DFT results

* rock-salt ZrC: WC (remark: doubtful: it includes the strain energy of another functional's geometry) E$_{f}$ -0.95 eV atom⁻¹; vs lab value: formation enthalpy = -44.1 kcal/mol (298 K)
* monoclinic ordered Sb$_{2}$S$_{1.5}$Te$_{1.5}$ (space group Cm), 2D sheet, 1L: DFT-LDA (remark: doubtful: it includes the strain energy of another functional's geometry) E$_{f}$ -0.13 eV atom⁻¹
* monoclinic Ni$_{2}$PdPtSi$_{2}$Ge$_{2}$ (space group Pm): MACE-MPA-0 (machine-learned potential) E$_{f}$ -0.46 eV atom⁻¹
* monoclinic SnCuAgSe$_{3}$ (space group Cm): GGA-PBEsol E$_{f}$ -0.23 eV atom⁻¹
* Ba3Sr2Al9 (space group R3m): GGA-PBEsol (remark: doubtful: it includes the strain energy of another functional's geometry) E$_{f}$ -0.25 eV atom⁻¹
* KScSn2O6 (space group Pmm2): SevenNet-0 (machine-learned potential) E$_{f}$ -2.02 eV atom⁻¹
* trigonal SnLi$_{2}$N$_{2}$ (space group P-3m1): PBE+D3(BJ) (remark: doubtful: it includes the strain energy of another functional's geometry) E$_{f}$ -0.37 eV atom⁻¹
* orthorhombic MoTaSe$_{4}$ (space group Pmmn), 2D sheet, 1L: DFT-LDA (remark: doubtful: it includes the strain energy of another functional's geometry) E$_{f}$ -0.71 eV atom⁻¹